Simulation summary

crystal & functional & length of the new hafnium–hydrogen bond in the first reaction product [Å] & Hf-H Mayer BO (bond formed, product 1) & partial atomic charge (Hirshfeld) on Hf in product 1 [e] & r_Al–F (new bond in product 2) [Å] & Mayer bond index for the Al-F bond formed in the second product & partial atomic charge of aluminum in the second product (Hirshfeld method) [e] \\
\hline
gas-phase ligand-exchange reaction HfH2F2 + AlH3 → HfH3F + AlH2F & ωB97X-D3(BJ) & 1.85 & 0.96 & 0.81 & 1.66 & 1.08 & 0.61 \\